Calculated properties

Pd2SnY [#225], P = 2.5 GPa
functional: PET-OMAD-S (machine-learned potential)
lowest optical phonon frequency at Γ (imaginary shown as negative): 76.83 cm⁻¹

AgCuTi4 [#123]
functional: r²SCAN+SOC
enthalpy of formation: -0.09 eV atom⁻¹

O3PbZr [#11], P = 12 GPa
functional: HSE06
calculated electronic band gap: 3.72 eV

Al3Ir2Rh [#65], -2% isotropic strain within the (001) plane
functional: PBEsol
remark: doubtful: the average over energy may be far from the value at the Fermi level itself, and can even change the other way
mean density of states in a window of roughly ±0.2 eV centred on E_F: 0.289 states/eV per atom

CrMo3Nb2 [#166]
functional: r²SCAN+rVV10
atomic volume: 16.2 A^3/atom

GeHf [#194]
functional: PBEsol
enthalpy of formation: -0.65 eV atom⁻¹

CsRbNa2Ti2O6 [Amm2]
functional: r2SCAN
atomic volume: 15.3 A^3/atom

Pd2PtSn [#123], -3% isotropic strain within the (001) plane
functional: HSE06
atomic volume: 15.6 A^3/atom

H2RbSi [#5]
functional: PBEsol
calculated minimum direct energy gap: 2.274 eV

Cd2HgSe3 [#9], -1.5% isotropic strain within the (001) plane
functional: r2SCAN
lowest optical phonon frequency at Γ (imaginary shown as negative): 22.61 cm⁻¹

GaAl2NP2 [P3m1], +1% biaxial strain in the (0001) plane
functional: r2SCAN
strain-induced change in total energy: 2.300 meV per atom
avg. in-plane stress (+ = tension): 2.217 GPa

Br5CdClIrRb [#1]
functional: HISS
transverse wave speed c_T in a polycrystalline solid: 1.237 km s⁻¹
Debye characteristic temperature from elastic data: 127.3 K